Calculated properties

HSE06 gives CuNpTe2 [No. 14] a calculated minimum direct band gap of 0.95 eV.